Calculated properties

With DD-PBE0 + transition-state theory with r2SCAN prefactors, we obtain for interstitial H in amorphous In-Zn oxide (In:Zn = 1:2) (156-atom sample no. 6) (remark: a learned potential made the glass; the activation energy is too high, to judge by measurements) a log10 of the defect's diffusivity in cm²/s (charge +1, at 100 °C) of -17.5, a log10 of the defect's diffusivity in cm²/s (charge +1, at 200 °C) of -13.9, a log10 of the defect's diffusivity in cm²/s (charge +1, at 300 °C) of -11.6 and a log10 of the defect's diffusivity in cm²/s (charge +1, at 400 °C) of -9.9.

Calculations on a Pd interstitial defect in beta-Si₃N₄ (each chemical potential set to the energy per atom of the pure element) with DFT-HSE06 (remark: a lower state may be missing; a hybrid suits this metal reservoir poorly; not checked against measurements) yield a formation energy with Fermi level in mid gap of 2.45 eV, a most stable charge with Fermi level in mid gap of 0.00 e, a formation energy with Fermi level at valence band top (charge +2) of 0.36 eV, a formation energy with Fermi level at valence band top (charge +1) of 0.71 eV, a formation energy with Fermi level at valence band top (charge 0) of 2.45 eV and a formation energy with Fermi level at valence band top (charge -2) of 12.65 eV.

Calculations on one NO molecule in methyl-terminated OSG (SiCOH) with Me/Si ≈ 0.33 (Si₃₀C₁₀O₅₅H₃₀ cell) (most stable site in a single supercell, center 2.2 Å from the nearest unperturbed host atom, shortest guest–host distance d(O–H) = 2.57 Å) with r2SCAN+rVV10 (remark: not checked against measurements; the glass is a bond-switching model; the search can miss sites where the gas takes an electron or reacts; a lower site may be missing) yield a solution energy (from the free gas, negative if bound) of -0.29 eV and a zero-point correction to the solution energy of 0.03 eV.

With transition-state theory on PBE0-D3(BJ), we obtain for the gas-phase reaction ZrCl3(NEt2) → ZrCl3(NHEt) + C2H4 (remark: not checked against measurements) a log10 of the high-pressure rate constant in s⁻¹ (200 °C) of -19.8, a log10 of the high-pressure rate constant in s⁻¹ (300 °C) of -13.9 and a log10 of the high-pressure rate constant in s⁻¹ (400 °C) of -9.8.

With DFT-r2SCAN, we obtain for a Zn atom (bonded to 4 O; 2.98 Å from the defect) at an O vacancy holding two H (charge 0; as two H on metals; the missing O was bonded to 3 In and 1 Zn; nearest metals In at 2.1 Å, Zn at 2.1 Å, In at 2.2 Å, In at 2.6 Å and Zn at 2.9 Å) in amorphous InZnO_x (In/Zn = 1/3) (remark: not checked against measurements; a learned potential made the glass; with the core hole its sign may differ) an initial-state Zn 1s binding-energy shift (relative to its element's mean in the defect-free film) of 0.04 eV and an initial-state Zn 1s binding-energy shift (relative to the same atom without the defect) of -0.09 eV.

Calculations on the reaction [CH3S]* + MoO2Cl2 → Cl* + [CH3S]MoO2Cl at a full inhibitor layer of methanethiol (bound by MeSH + OH* → CH3S* + H2O; 4.5 per nm²) on amorphous Al₂O₃ with 7.2 OH/nm² (1.11 nm² surface unit cell) with rev-vdW-DF2//r2SCAN+rVV10 (remark: not checked against measurements; an unconfirmed saddle; one patch of a glass that a learned potential made; the slab has a lower form) yield a transition-state energy (relative to the separated reactants) of -0.26 eV and an activation barrier (from the adsorbed state) of 0.72 eV.

Calculations on the aqueous conversion of [Sb(SO4)(OH)(H2O)3] (square pyramidal, singlet, ligand bound by 1 sulfuryl O) to [Sb(HSO4)(OH)2(H2O)] (seesaw, singlet, ligand bound by 1 sulfuryl O, protonated at sulfuryl O) (balanced by liquid water; ligand, in any protonation state: sulfate) with ωB97M-V/SMD//B3LYP-D4 with 12 explicit outer waters and a learned potential's vibrations (remark: not checked against measurements; unsure by about 10 kJ/mol) yield a standard Gibbs energy change at 25 °C of 16.0 kJ/mol.

Calculations on the gas-phase reaction GaF3 + H2S → GaF2(SH) + HF with CCSD(T)//PBE0-D3(BJ) (remark: not checked against measurements) yield a reaction enthalpy at 298 K of -24.9 kJ/mol.